Crystal & Symmetry & Method & Imaginary part of the dielectric constant due to interband transitions at 0.5 eV & Imaginary part of the dielectric constant due to interband transitions at 0.75 eV & Imaginary part of the dielectric constant due to interband transitions at 1 eV & Imaginary part of the dielectric constant due to interband transitions at 1.25 eV & Imaginary part of the dielectric constant due to interband transitions at 1.5 eV & Imaginary part of the dielectric constant due to interband transitions at 2 eV \\
\hline
BaCaAuTe$_{3}$ & Cmcm & r²SCAN+rVV10 & 17 & 12 & 9.7 & 5.1 & 2.5 & 0.84 \\